Calculated properties

When the migration of a substitutional Nb impurity atom into a neighboring V_Ru in Ru [No. 194] (jump vector (1, 1, 0) in fractional coordinates, jump length 2.7 Å) is calculated with RPBE (remark: not checked against measurements), the migration energy E_m is 1.34 eV.

We ran RPBE on the migration of a substitutional Sb impurity atom into a neighboring V_Mo in Mo [No. 229] (jump vector (0.5, 0.5, 0.5) in fractional coordinates, jump length 2.73 Å) (remark: not checked against measurements) and found that its migration energy E_m is 0.50 eV.